Calculated properties

With DFT-HSE06, we obtain for the (110) surface plane of orthorhombic GaPdAgO₄ (Imma, #74) (half a layer of Ag termination above 2 O, from the bulk band edges) an ionization potential of 6.17 eV.
With DFT-r2SCAN, we obtain for the neutral nitrogen vacancy (V_N) in orthorhombic ZnZr₃N (Cmcm, #63) (nitrogen chemical potential at its upper limit) a formation energy of the unrelaxed defect of 5.10 eV and a variation of the total magnetic moment of 0.0 Bohr magnetons.
Calculations on the (011̄2) surface plane of rhombohedral Y₈Ge₃AsTe₄ (R3̄m, #166) (2 Y termination above GeAsTe₂) with r2SCAN+rVV10 yield a work function of 3.43 eV.
Calculations on manganese substituting for copper (Mn_Cu) in cuprite Cu₂O with r2SCAN with HSE06 band edges (remark: further charges may be stable) yield a number of unpaired electrons per defect of charge +1 of 5 and a number of unpaired electrons per defect of charge 0 of 4.
Calculations on magnesium substituting for indium (Mg_In) in rhombohedral AlInSb₂ (R3m, #160) with DFT-HSE06 yield a charge-state transition level (0/-1) referenced to the VBM of 0.03 eV and a charge-state transition level (0/-1) under the CBM of 1.13 eV.
With r2SCAN+rVV10 with HSE06 band edges, we obtain for antisite tellurium on the selenium sublattice (Te_Se) in tetragonal In₂Ba₄Te₂Se₅ (P4/mbm, #127) (Wyckoff site 8k, x = 0.34, y = 0.84, z = 0.2, growth conditions minimizing the defect formation energy) (remark: further charges may be stable) a charge-state +1 formation energy (E_F at the VB maximum) of 0.00 eV and a charge-state 0 formation energy (E_F at the VB maximum) of 0.30 eV.
Calculations on the neutral manganese vacancy (V_Mn) in hexagonal MnLa₄OSe₆ (P6₃mc, #186) (manganese chemical potential at its upper limit) with DFT-r2SCAN yield a formation energy of the unrelaxed defect of 3.09 eV and a variation of the total magnetic moment of 5 Bohr magnetons.
Calculations on aluminum substituting for silicon (Al_Si) in orthorhombic Sr₂Si (at the chemical potential limit most favorable to the defect) with r2SCAN with HSE06 band edges yield a formation energy (E_F = E_g/2) of 0.48 eV.
Calculations on the (101̄1) surface plane of AlB2-type MgB₂ (B termination above Mg) with DFT-r2SCAN yield an outward relaxation of surface B atoms relative to the slab center of -0.14 Å.
With r2SCAN+rVV10, we obtain for monoclinic SnGeTe₃ (P2₁/c, #14) a V/N of 33.5 Å^3/atom.
Calculations on the copper vacancy (V_Cu) in orthorhombic Cu₃P₄S₃Br₃ (Pnma, #62) (position 8d, fractional coordinates 0.18, 0.02, 0.47, host decomposition products as chemical reservoirs) with r2SCAN with HSE06 band edges (remark: further charges may be stable) yield a charge-state 0 formation energy (E_F at the VB maximum) of 1.18 eV and a charge-state -1 formation energy (E_F at the VB maximum) of 1.22 eV.
With r2SCAN with HSE06 band edges, we obtain for the tellurium vacancy (V_Te) in monoclinic Bi₂SO₁₀Te₂ (C2/c, #15) (remark: further charges may be stable) a number of unpaired electrons per defect of charge +2 of 2, a number of unpaired electrons per defect of charge +1 of 1, a number of unpaired electrons per defect of charge 0 of 2 and a number of unpaired electrons per defect of charge -4 of 0.00.
With DFT-r2SCAN, we obtain for the (010) surface of La2MgIrO6 (P21/c) (ending in 2 O over La) a surface energy of 1.48 J m-2.
With r2SCAN with HSE06 band edges, we obtain for carbon substituting for oxygen (C_O) in trigonal Pt₂Ba₅O₉ (P321, #150) (3f position, fractional coordinates 0.15, 0, 0.5) a number of unpaired electrons per defect of charge +2 of 0.00, a number of unpaired electrons per defect of charge +1 of 1, a number of unpaired electrons per defect of charge 0 of 0.00, a number of unpaired electrons per defect of charge -1 of 1 and a number of unpaired electrons per defect of charge -2 of 0.00.
With r2SCAN with HSE06 band edges, we obtain for antimony substituting for uranium (Sb_U) in cubic UO₃ (Pm3̄m, #221) (in equilibrium with the host's decomposition products) (remark: The perfect crystal gains by a distortion that a defect or a carrier set off in another calculation, so it is probably unstable at 0 K, and these numbers are for the undistorted form) a formation energy (E_F = E_g/2) of 1.24 eV.
With DFT-HSE06, we obtain for Ti on Zr's site next to a vacancy of Zr in monoclinic ZrO2 (P21/c) (remark: Ti_Zr–v_Zr can rearrange into a lower defect) a magnetic moment (q = -4) of 0 Bohr magnetons.
With DFT-HSE06, we obtain for gallium substituting for germanium complexed with silicon substituting for germanium (Ga_Ge–Si_Ge) in argutite (GeO₂) a pair binding energy (E_F at the VBM, energy cost of separating the pair) of 0.19 eV, a pair binding energy (E_F at midgap, energy cost of separating the pair) of 0.05 eV, a pair binding energy (E_F at the CBM, energy cost of separating the pair) of 0.05 eV and a pair binding energy (neutral pair from neutral constituents, energy cost of separating the pair) of 0.16 eV.
With DFT-r2SCAN, we obtain for Moᵢ migration in zinc-blende AlAs (neutral) (remark: At the highest saddle the closed shell isn't the lowest electronic state; If the spin changes on the way, to 4 unpaired electrons, the barrier in r2SCAN could be as low as 2.25 eV; If the spin changes on the way, to 4 unpaired electrons, the barrier in HSE06 could be as low as 2.22 eV; If the spin changes on the way, to 2 unpaired electrons, the barrier in r2SCAN in the smaller cell could be as low as 2.72 eV) an energy barrier for three-dimensional migration of 3.23 eV.
With DFT-HSE06, we obtain for carbon substituting for nitrogen complexed with the gallium vacancy (C_N–V_Ga) in hexagonal GaN (remark: C_N–v_Ga(+4) can rearrange into a lower defect; C_N–v_Ga(+2) can rearrange into a lower defect; C_N–v_Ga can rearrange into a lower defect) a charge-state transition level (+4/+2) referenced to the VBM of 0.50 eV and a charge-state transition level (+4/+2) under the CBM of 2.70 eV.
Calculations on a neutral Al vacancy in MgAl2O4 spinel (Fd-3m) (Al-rich) with DFT-r2SCAN yield a formation energy of the unrelaxed defect of 14.16 eV and a variation of the total magnetic moment of 3 Bohr magnetons.
With r2SCAN with HSE06 band edges, we obtain for Pm on Ag's site in AgAsTeO6 (P-31c) (in equilibrium with the phases into which the crystal would decompose) (remark: further charges may be stable) a formation energy (E_F = E_g/2) of 1.17 eV.
Calculations on the (110) surface plane of orthorhombic InAgTeSe (I2₁2₁2₁, #24) (AgInSe₂ termination above AgInTe₂ and, on the other side, AgInTe₂ termination above AgInSe₂) with r2SCAN+rVV10 yield a surface energy γ̄ (mean of top and bottom surfaces) of 0.41 J m-2 and a mean tensile surface stress τ (in-plane average) of 0.6 N/m.
With DFT-HSE06, we obtain for F on O's site next to a vacancy of Si in HfSiO4 (I41/amd) (remark: F_O–v_Si(+1) can rearrange into a lower defect; the host may rearrange around F_O–v_Si(+1); F_O–v_Si can rearrange into a lower defect; v_Si(0) can rearrange into a lower defect; v_Si can rearrange into a lower defect) a pair binding energy (F_O[+1] + V_Si[0] ⇌ (F_O–V_Si)[+1], energy cost of separating the pair) of 2.22 eV.
With r2SCAN+rVV10 with HSE06 band edges, we obtain for carbon substituting for arsenic (C_As) in rhombohedral LaSrAsSe (R3m, #160) (at the chemical potential limit most favorable to the defect) a formation energy (E_F = E_g/2) of 1.81 eV.